Task: estimate the r²SCAN+rVV10 result for a (100) slab of orthorhombic antiperovskite Sr3SiO (t_film = 14.1 Å).
Answer: surface energy per unit area 0.76 J/m2

Task: estimate the HSE06 result for the (11-20) surface of LiSrZnF6 (P312) (5.1 Å film).
Answer: electron work function 9.53 eV

Task: estimate the PET-MAD-S 1.6 (machine-learned potential) result for Hf substituting for Ta in TaNbMoP3 (P3m1) (1 in 4).
Answer: energy of substitution -0.60 eV

Q: What does r2SCAN give for Cd substituting for Ga in Sc-Rh-Ga compound Sc2RhGa3 (P63/mmc, hexagonal) (site fraction 1/18)?
A: The lattice parameter a is 5.267 angstrom, the c-axis lattice parameter is 8.377 angstrom, the mean dopant–neighbour distance over the 12 closest atoms is 2.880 angstrom and the change in cell volume per atom is 1.073 %.

Q: What does PBEsol give for RuFeSi (ruthenium iron silicide) (Cmcm, orthorhombic)?
A: The average DOS within approximately ±0.2 eV of the Fermi level is 0.885 states/eV per atom, the spin polarization around the Fermi energy is -15.11 % and the maximum site-projected spin moment is 1.812 Bohr magnetons.

Task: estimate the PBEsol result for a (100) slab of Fe-Pt-Ni compound FePt2Ni8 (C2/m, monoclinic) (t_film = 18.5 Å).
Answer: magnetic moment 0.80 Bohr magnetons per atom

Task: estimate the LDA result for neutral H at an interstitial site in Mg-Sc compound Mg15Sc (P-6m2, hexagonal) (periodic cell with 48 atoms).
Answer: average DOS within approximately ±0.4 eV of the Fermi level 0.495 states/eV per atom

Q: What does r2SCAN give for a (100) slab of PbKF2Br (Cmcm, orthorhombic) (t_film = 11.9 Å)?
A: The computed smallest direct gap is 4.495 eV.

Task: estimate the MACE-MPA-0 (machine-learned potential) result for a neutral O vacancy in KPO2H2 (C2/c) (24-atom cell, from the pure elements) (remark: doubtful: it relaxed to a cell whose proportions differ from the given one's by over 8%).
Answer: energy of formation 4.25 eV

Task: estimate the r2SCAN result for Si substituting for In in PdIn (Pm-3m) (1 in 16).
Answer: average DOS within approximately ±0.4 eV of the Fermi level 0.326 states/eV per atom

Q: What does HSE06 give for a film, in (110) orientation, of Ti-Ta-Mo compound Ti2TaMo3 (film thickness ~9 Å)?
A: The average DOS within approximately ±0.2 eV of the Fermi level is 0.717 states/eV per atom.

Task: estimate the HSE06 result for a (110) slab of La-Y-In-Ga compound LaYInGa (P4mm, tetragonal) (t_film = 7.8 Å).
Answer: computed E_g 0.00 eV

Task: estimate the r2SCAN result for a (010) slab of Pt-Sn compound PtSn2 (P21/c, monoclinic) (t_film = 9.9 Å) (remark: doubtful).
Answer: average DOS within approximately ±0.2 eV of the Fermi level 0.458 states/eV per atom

Task: estimate the PBEsol result for Ta substituting for Rh in Nb-Rh compound NbRh (P4/mmm, tetragonal) (site fraction 1/16) (remark: doubtful).
Answer: energy of substitution 1.37 eV

Task: estimate the TM result for S substituting for Te (site 1 of 3) in a sheet of Ta2Te3 (tantalum telluride) (site fraction 1/18).
Answer: average DOS within approximately ±0.4 eV of the Fermi level 0.357 states/eV per atom

Q: What does MS-B86bl give for Ge substituting for Si in Ti4Si2CN (P-3m1, trigonal) (site fraction 1/8)?
A: The average DOS within approximately ±0.4 eV of the Fermi level is 0.401 states/eV per atom.

Q: What does PET-OMat-S (machine-learned potential) give for KMgAgSe2 (potassium magnesium silver selenide) (P2/c, monoclinic)?
A: The Debye temperature derived from elastic moduli is 125.4 K.

Task: estimate the r2SCAN result for a (100) slab of Ag-Sn compound AgSn (I4/m, tetragonal) (t_film = 10.6 Å).
Answer: average DOS within approximately ±0.2 eV of the Fermi level 0.434 states/eV per atom

Q: What does r2SCAN give for a (010) slab of CuBiS2 (copper bismuth sulfide) (Fdd2, orthorhombic) (t_film = 9.7 Å) (remark: doubtful: the cells may differ in a second way, such as a distortion that only some of them made, so their differences needn't come from the stated change)?
A: The ionisation energy is 4.57 eV.

Task: estimate the HSE06 result for a (010) slab of Cs2LiSb (cesium lithium antimonide) (Cmcm, orthorhombic) (t_film = 21.8 Å).
Answer: average nearest-neighbor distance ⟨d_NN⟩ 3.223 angstrom, z_max − z_min of the slab's atomic positions 21.15 angstrom and minimum atomic pair distance r_min 2.582 angstrom

Task: estimate the LDA result for Pt2ZrS2Se4 (Cm, monoclinic).
Answer: computed smallest direct gap 0.769 eV

Task: estimate the mBEEF result for Ru substituting for Sn in alpha-PbO2-type tin(IV) oxide (Pbcn, orthorhombic) (site fraction 1/8).
Answer: total spin moment m_s of the cell 2 Bohr magnetons

Q: What does r2SCAN give for vanadium substituting for Nb in niobium(V) oxytriiodide (NbOI3) (C2, monoclinic) (site fraction 1/6)?
A: The computed maximum gap around the Fermi energy is 0.575 eV and the computed energy of the lowest unoccupied state relative to the highest occupied state is 0.575 eV.

Task: estimate the PBEsol result for a neutral Cu antisite on the In site in Pd-Cu-In compound Pd4Cu3In2 (C2/m, monoclinic) (periodic cell with 36 atoms).
Answer: average DOS within approximately ±0.4 eV of the Fermi level 0.395 states/eV per atom